Computed values

We ran r2SCAN+rVV10 on a free-standing ZrO2 slab (parent phase: non-polar orthorhombic Pbcn, orientation: (001), cation layers: 6) (indexing cell 5.0 Å × 5.6 Å × 5.2 Å, H2O uptake of 2 per 28 Å² per side) (remark: not checked against measurements; the Pbcn crystal isn't quite a minimum; it may have no barrier to the lower form; only metastable) and found that its average bond distance in metal layer 1 counting inward from the surface (mean of top and bottom) is 2.100 angstrom, its average bond distance in metal layer 2 counting inward from the surface (mean of top and bottom) is 2.099 angstrom and its average bond distance in metal layer 3 counting inward from the surface (mean of top and bottom) is 2.097 angstrom.
We ran r2SCAN+rVV10 on a substrate-free HfO2 film with a thickness of 6 cation layers, cut parallel to the (010) plane of the polar Pca21 crystal (polar axis along c, 2 HCl adsorbed on each surface per 26 Å² cell) (remark: not checked against measurements) and found that its average bond distance in metal layer 1 counting inward from the surface (mean of top and bottom) is 2.205 angstrom, its average bond distance in metal layer 2 counting inward from the surface (mean of top and bottom) is 2.130 angstrom and its average bond distance in metal layer 3 counting inward from the surface (mean of top and bottom) is 2.132 angstrom.